Compound	System	Theory	Remark	E_des of the gaseous product [eV]
TMS-functionalized amorphous SiO2 with 2.1 O-TMS groups/nm² and 2.1 OH groups/nm²	etch step (*O)3Si(OH) + HF(g) + NH3(g) → (*O)2SiF(OH) + *OH + NH3(g) (HF breaking the Si-O back bond, with NH3 as the proton's relay), Si center with Si-O distances of 1.60, 1.61, 1.62 and 1.65 Å before reaction, 1.61 Å bond cleaved, 1.45 nm² simulation cell	rev-vdW-DF2//r2SCAN+rVV10	not checked against measurements; a better way to the gas may need less; one patch of a glass that a learned potential made; one site of one small amorphous model	0.60